1. Hf3Al3C5(0001) on AgScSe2(10-10): r2SCAN+rVV10 minimum atom–atom distance between film and substrate 2.44 angstrom, interface dipole Δ -2.18 eV